First-principles data

## rutile germanium dioxide [P4_2/mnm], substitutional gold impurity at the germanium site, charge 0, spin 1/2, about C2h symmetry, nucleus: Ge with 6 O at 1.82 to 1.93 Å, 2.94 Å from the atom with the most spin, mean of 2 alike
PBEsol on HSE06 geometries results
quadrupole coupling eQVzz/h of ⁷³Ge: -23.4 MHz
net spin on the atom (in its Voronoi cell): 0.001 electrons

## C-type yttrium oxide, pair made of a substitutional germanium impurity at the yttrium site and a missing yttrium atom, charge -1, spin 1/2, on the Y site with 6 O at a mean 2.28 Å and the Y site with 6 O at a mean 2.28 Å, about C1 symmetry, nucleus: Ge with 4 O at 1.76 to 1.81 Å, part of the defect, 2.85 Å from the atom with the most spin
hybrid DFT (HSE06) results
remark: this charge is never the stable one
quadrupole coupling eQVzz/h of ⁷³Ge: 31.4 MHz
field-gradient asymmetry η: 0.05
net spin on the atom (in its Voronoi cell): -0.004 electrons
net s spin on the atom (in its PAW sphere): -0.001 electrons
net p spin on the atom (in its PAW sphere): -0.003 electrons
net d spin on the atom (in its PAW sphere): -0.001 electrons

## monoclinic ZrO2 [P21/c], Ge on Zr's site next to a vacancy of O, charge -1, spin 1/2, on the O site with 3 Zr at a mean 2.09 Å, about C1 symmetry, nucleus: Ge with 2 O at 1.88 to 1.93 Å, part of the defect and with the most spin
DD-PBE0 on HSE06 geometries results
quadrupole coupling eQVzz/h of ⁷³Ge: -45.1 MHz
net spin on the atom (in its Voronoi cell): 0.438 electrons

## corundum (alumina), pair made of a substitutional germanium impurity at the aluminum site and a substitutional germanium impurity at the aluminum site, charge -1, spin 1/2, about C1 symmetry, nucleus: Ge with 6 O at 2.05 to 2.31 Å, part of the defect, 3.43 Å from the atom with the most spin
DD-PBE0 on HSE06 geometries results
remark: this charge is never the stable one
quadrupole coupling eQVzz/h of ⁷³Ge: -19.2 MHz
net spin on the atom (in its Voronoi cell): 0.002 electrons